Sb replacing Cd in CdTe (charge +1, atom: Te with 3 Cd at 2.89 Å and 1 Sb at 2.97 Å, 3.0 Å from the defect) was studied in r2SCAN meta-GGA, where its ground-state partial charge on tellurium from Bader analysis equals -0.54 e and its shift in the QTAIM atomic charge of Te from its value in the defect-free crystal equals 0.06 e.